Simulation summary

crystal & space group & method & E$_{form}$ [eV/atom] \\
\hline
tetragonal SnGe$_{6}$Si & No. 121 & r2SCAN & 0.03 \\
tetragonal PdPtS$_{2}$ & No. 84 & r2SCAN & -0.49 \\